Simulation summary

formula, case, method, remark, energy relative to the bulk wurtzite (P63mc) phase and free H2O at 0 K [meV per cation]
"free-standing wz-GaN(10-10) (bulk space group P6_3mc, thickness of 6 cation layers)", "2×1 lateral supercell (A = 33 Å²), top and bottom surfaces each carrying 5 H2O", r²SCAN+rVV10, not checked against measurements, -269.5
"free-standing wz-ZnO(10-10) (bulk space group P6_3mc, thickness of 6 cation layers)", "2×1 lateral supercell (A = 34 Å²), top and bottom surfaces each carrying 3 H2O", r²SCAN on r²SCAN+rVV10 geometries, not checked against measurements, -89.1